Calculated properties

formula, functional, interface energy [J/m²]
Ag3In on 4H-SiC(000-1), r2SCAN meta-GGA, 1.82
V2B3 contact on Cd2SeTe(001), r2SCAN meta-GGA, 1.83
YB2 contact on Ge(001), r2SCAN meta-GGA, 0.42
InBi on 6H-SiC(000-1), r2SCAN meta-GGA, 1.84
HfC contact on GaSb(001), r2SCAN meta-GGA, 0.82
NiAl contact on GaP(001), r2SCAN meta-GGA, 1.29
YRh2 contact on H-terminated diamond(001), r2SCAN meta-GGA, 1.90
HfGe2 contact on InGaAs2(110), r2SCAN meta-GGA, 0.67
RhSi contact on ZnO(10-10), r2SCAN meta-GGA, 1.33
NbSi2 contact on β-Ga2O3(001), r2SCAN meta-GGA, 1.39
ErSi contact on InGaAs2(110), r2SCAN meta-GGA, -0.59
VSi2 contact on 3C-SiC(001), r2SCAN meta-GGA, 2.93
Pd contact on c-BN(001), r2SCAN meta-GGA, 3.84
BaSi6 contact on 4H-SiC(0001), r2SCAN meta-GGA, 1.11
ScIn3 contact on AlN(0001), r2SCAN meta-GGA, 1.54
TiNi3 contact on Ge(111), r2SCAN meta-GGA, 0.93
YB2 contact on AlGaN2(000-1), r2SCAN meta-GGA, 0.21
NiAs on GaAs(110), r2SCAN meta-GGA, 0.94
ReSi contact on AlGaN2(0001), r2SCAN meta-GGA, 1.41
Ru contact on AlSb(110), r2SCAN meta-GGA, 0.89
Mo3Os on H-terminated diamond(001), r2SCAN meta-GGA, 3.19
V2H on GaN(0001), r2SCAN meta-GGA, -0.15
Ta3B4 on ZnO(10-10), r2SCAN meta-GGA, 1.99
YIr on H-terminated diamond(001), r2SCAN meta-GGA, 1.33
TaNi2 contact on SiGe(001), r2SCAN meta-GGA, 0.57
LaRu2 contact on Ge(001), r2SCAN meta-GGA, -1.39
TiPdGe on ZnTe(001), r2SCAN meta-GGA, 0.96
TiN contact on Ge(110), r2SCAN meta-GGA, 1.84
Nb3Au on AlN(000-1), r2SCAN meta-GGA, 2.10
V3Pd on InAs(001), r2SCAN meta-GGA, 0.65
TiGe2 contact on AlGaSb2(110), r2SCAN meta-GGA, 1.13
Nb5Si3 contact on Si(001), r2SCAN meta-GGA, 1.57